Computed values

DFT-r2SCAN gives Al_Hf in the TiN(001)/m-HfO2(010)/TiN(001) stack with 3.7 excess O per nm² (10.8 Å from the electrode's outer plane at interface 2, in the monoclinic HfO2, at a site bonded to 7 O, 9.4×10¹³ per cm²) (remark: one site in one model; not checked against measurements) a formation energy at the electrode's Fermi level, against fcc Al and hcp Hf of 2.62 eV.